Computed values

Within DFT-PBEsol, orthorhombic Ta3CN2 in Pmm2 ([100] axis strained uniaxially by -0.8%) is found to have a cell volume per atom of 11 Å³ per atom.